Computed values

With r²SCAN, we obtain for Ti3CrB4 in Pmmm an average spin moment per Cr atom including induced moments of 1.26 Bohr magnetons.
Calculations on Sr₂RuSbO₆ in P2₁/c with r²SCAN yield an average spin moment per Ru atom including induced moments of 1 Bohr magnetons.
Calculations on CoGeF₆ in R3̄ with r²SCAN+U yield an average spin moment per Co atom including induced moments of 3 Bohr magnetons.
With r²SCAN+U, we obtain for BaEuSiS₄ in P2₁/m an average spin moment per Eu atom including induced moments of 6.97 Bohr magnetons.
With r²SCAN, we obtain for GdScS₃ in Pnma an average spin moment per Gd atom including induced moments of 7 Bohr magnetons.
With r²SCAN, we obtain for RaLa₂MnS₅ in I4/mcm an average spin moment per Mn atom including induced moments of 4.96 Bohr magnetons.
Calculations on cubic Laves phase TiCo₂ with r²SCAN yield an average spin moment per Co atom including induced moments of 1.02 Bohr magnetons.
With r²SCAN+U, we obtain for GeVF₄ in Pmn2₁ an average spin moment per V atom including induced moments of 3 Bohr magnetons.
Calculations on VO₂Te in C2/m with r²SCAN yield an average spin moment per V atom including induced moments of 2.32 Bohr magnetons.
Calculations on VRh in Cmmm with r²SCAN (remark: With all its spins parallel, the crystal lies 3.9 meV per spin above this order in r2SCAN, which is far less than in the model. So its spins don't follow the model, and none of these values can be relied on) yield an average spin moment per V atom including induced moments of 0.44 Bohr magnetons.
With r²SCAN+U, we obtain for Mg(VO)2(PO4)2·4H2O in I4/m an average spin moment per V atom including induced moments of 1 Bohr magnetons.
With r²SCAN+U, we obtain for TlMnGaF₆ in P312 an average spin moment per Mn atom including induced moments of 5 Bohr magnetons.
Calculations on Mg(VO)₂(PO₄)₂ in P2₁/c with r²SCAN+U yield an average spin moment per V atom including induced moments of 1 Bohr magnetons.
With r²SCAN, we obtain for Sr2CuRuO6 in I4/m an average spin moment per Cu atom including induced moments of 1.05 Bohr magnetons and an average spin moment per Ru atom including induced moments of 2.03 Bohr magnetons.
Calculations on FrGdMnSe₃ in Cmcm with r²SCAN yield an average spin moment per Gd atom including induced moments of 6.98 Bohr magnetons and an average spin moment per Mn atom including induced moments of 4.87 Bohr magnetons.
With r²SCAN+U, we obtain for MgNiPtO4 in Imma an average spin moment per Ni atom including induced moments of 2 Bohr magnetons.